Calculated properties

We ran r²SCAN+rVV10 on Hf(NMe2)4 adsorbed on hydroxylated rutile SnO2(110), with 4.7 terminal OH and 4.7 bridging OH per nm² (molecularly adsorbed at 0.78 per nm²) (remark: the gap nearly closes, so it's sensitive to the cell and method; at best metastable, as a reacted form is lower in r2SCAN+rVV10) and found that its E_ads,nl (nonlocal dispersion part of the adsorption energy) is -0.76 eV.